Calculated properties

Crystal & Space group & Method & Single-crystal elastic constant C44 [GPa] & Poisson's ratio (Voigt–Reuss–Hill average) & Polycrystalline P-wave velocity [km s⁻¹] & Polycrystalline shear wave velocity [km s⁻¹] & Debye temperature from elastic wave velocities [K] \\
\hline
TiTa2Co9 & P4/mmm & EAM (force field) & 103.9 & 0.336 & 5.290 & 2.630 & 379.2 \\
Hf2TaC2N & P-3m1 & MACE-MPA-0 (machine-learned potential) & 200.5 & 0.234 & 6.416 & 3.779 & 549.4 \\